Computed values

compound & symmetry & system & method & remark & energy relative to the FM-initialized state [meV per Fe atom] \\
\hline
TaFe & Pm-3m & spins tetrahedral & DFT-r2SCAN & doubtful & 83.14 \\